DFT results

tetragonal Ti<sub>5</sub>Cu<sub>4</sub>Al (space group P4/mmm, tetragonal) | r2SCAN meta-GGA | electronic density of states near the Fermi level (within about 0.2 eV): 1.174 states/eV per atom
tetragonal HfZr<sub>4</sub>Zn (space group P4/mmm, tetragonal) | DFT (PBEsol) | electronic density of states near the Fermi level (within about 0.2 eV): 1.204 states/eV per atom | isotropic shear modulus μ (Hill approximation): 33.87 GPa | Young's modulus (Voigt–Reuss–Hill average): 91.51 GPa | elastic modulus C<sub>11</sub>: 149.3 GPa | elastic modulus C<sub>12</sub>: 58.94 GPa | elastic modulus C<sub>13</sub>: 95.01 GPa